Relaxed structures from a DFT study of the reaction SiHCl3* → SiCl3* + H* on Ru/Si-terminated CsCl-type RuSi(110) precovered with 2.1 tmm per nm²

They can include metastable forms and reference structures, such as a clean host or a free molecule. Learned potentials proposed many of the starting structures, and made any amorphous part.

A slab (C8H12Ru32Si32), relaxed in rev-vdW-DF2 with the first 32 atoms held:
84
Lattice="10.1525 0 0 -3.3842 9.5719 0 0 0 25" pbc="T T F"
Ru 0.846 1.196 6
Si 3.384 1.196 6
Ru 5.922 1.196 6
Si 8.46 1.196 6
Si 0 3.59 6
Ru 2.538 3.59 6
Si 5.076 3.59 6
Ru 7.614 3.59 6
Ru -0.846 5.982 6
Si 1.692 5.982 6
Ru 4.23 5.982 6
Si 6.768 5.982 6
Si -1.692 8.375 6
Ru 0.846 8.375 6
Si 3.384 8.375 6
Ru 5.922 8.375 6
Si 0 0 8.072
Ru 2.538 0 8.072
Si 5.076 0 8.072
Ru 7.614 0 8.072
Ru -0.846 2.393 8.072
Si 1.692 2.393 8.072
Ru 4.23 2.393 8.072
Si 6.768 2.393 8.072
Si -1.692 4.786 8.072
Ru 0.846 4.786 8.072
Si 3.384 4.786 8.072
Ru 5.922 4.786 8.072
Ru -2.538 7.179 8.072
Si 0 7.179 8.072
Ru 2.538 7.179 8.072
Si 5.076 7.179 8.072
Ru 0.821 1.218 10.099
Ru 5.947 1.172 10.099
Ru 2.507 3.604 10.099
Ru 7.636 3.56 10.082
Ru -0.813 5.971 10.081
Ru 4.195 5.993 10.082
Ru 0.875 8.359 10.099
Ru 5.9 8.402 10.082
Si 3.383 1.195 10.174
Si 8.459 1.195 10.213
Si -0.017 3.599 10.231
Si 5.073 3.584 10.162
Si 1.691 5.981 10.213
Si 6.768 5.981 10.164
Si -1.69 8.378 10.162
Si 3.398 8.363 10.231
Ru 4.229 2.391 12.117
Ru 5.907 4.766 12.08
Ru -2.525 7.196 12.081
Ru -0.847 9.57 12.117
Si 5.035 0.027 12.2
Ru -0.837 2.394 12.215
Si 1.731 2.363 12.2
Si 6.77 2.389 12.231
Ru 0.842 4.771 12.215
Si 3.38 4.787 12.23
Si 0 7.173 12.231
Ru 2.535 7.188 12.215
Ru 4.217 9.562 12.215
Si 6.764 9.57 12.231
Si 8.375 4.841 12.541
Si 5.158 7.119 12.539
C -0.725 2.555 14.468
C -0.563 3.973 14.541
C 0.716 4.61 14.467
C 8.381 4.822 14.515
C 5.143 7.121 14.514
C 2.655 7.337 14.468
C 3.935 7.97 14.541
C 4.101 9.39 14.466
H 6.62 0.412 14.78
H 0.141 1.961 14.779
H 1.568 3.998 14.782
H 1.803 7.95 14.782
H 8.437 0.181 14.856
H 8.476 2.188 14.854
H 7.481 4.34 14.914
H 0.734 5.629 14.855
H -1.627 5.828 14.926
H 4.996 6.112 14.915
H 2.634 6.316 14.851
H 6.042 7.599 14.921
